Calculated properties

- NiCl₂(10-14) with a single NiCl₂ unit added, reaction Ni* + PMe3(g) → Ni(PMe3)* at the added Ni atom (originally bonded to 4 Cl), 1.44 nm² cell: r2SCAN+rVV10 (remark: not checked against measurements; another spin state is close in energy) reaction energy of the ligand uptake step -2.33 eV
- (111)-oriented bixbyite In₂O₃ with a clean surface, reaction InCl3(N2H4)* + N2H4(g) → InCl3(N2H4)2* at a top In atom (originally bonded to 5 O), 1.78 nm² cell: rev-vdW-DF2//r2SCAN+rVV10 (remark: not checked against measurements; a state may be metastable) reaction energy of the ligand uptake step -1.29 eV
- chlorinated m-HfO₂(-111) with 9.2 Cl/nm², reaction Hf(THF)* + THF(g) → Hf(THF)2* at a top Hf atom (originally bonded to 4 O and 3 Cl), 1.31 nm² cell: ωB97M-V//r2SCAN+rVV10 (remark: not checked against measurements; a state may be metastable; crowded by its periodic images; includes the strain of a crowded layer; may include a rearrangement of the surface) reaction energy of the ligand uptake step -0.88 eV
- fluorinated α-Al₂O₃(0001) with 15.3×10¹⁴ F/cm², reaction Al(HCOO)2* + F* + HCOOH(g) → Al(HCOO)3* + HF(g) at a top Al atom (originally bonded to 3 O and 3 F), 1.37 nm² cell: r2SCAN+rVV10 (remark: not checked against measurements) reaction energy of the ligand uptake step 0.18 eV